DFT results

The (001) surface of Zr2Ni [I4/mmm] (no spin) was studied in r²SCAN, where its workfunction equals 4.12 eV. Within PBE, the (1-10) face of triclinic Li2Cs7Si2O8 [P-1] is found to have a workfunction of 1.55 eV.